| crystal | space group | method | remark | formation energy from the elements [eV/atom] |
|---|---|---|---|---|
| TaWB4 | P-6m2 | DFT-PBE | - | -0.49 |
| yttrium indium nitride Y₂InN₃ | P3̄m1 | PET-OMat-S+D3(BJ) (machine-learned potential) | - | -1.27 |
| strontium chromium vanadium oxide Sr₂CrVO₆ | P4/mmm | DFT-PBEsol | not the ground state | -2.71 |
| ruthenium iron sulfide RuFeS₄ | P2/m | DFT-r2SCAN | - | -0.60 |
| Ti₄Ta₂CN | P3̄m1 | DFT-r2SCAN | - | -0.74 |
| Al-Mo compound Al₂Mo | Fm3̄m | DFT (LDA) | - | 0.48 |
| BaSrMoWO₈ | I4̄ | BLYP | - | -2.82 |
| Hf₃Zr₂C₄N | R3m | SevenNet-l3i5 (machine-learned potential) | - | -1.14 |
| GeSn2C2 | R3m | rVV10 | - | 0.68 |
| scandium yttrium nitride Sc₅Y₂N₇ | C2/m | DFT-PBEsol | - | -1.98 |
| lead germanide PbGe₃ | R3m | DFT-PBEsol | - | 0.19 |
| rubidium lanthanum gold oxide RbLaAu₄O₈ | I4̄ | WC | doubtful: it includes the strain energy of another functional's geometry | -1.02 |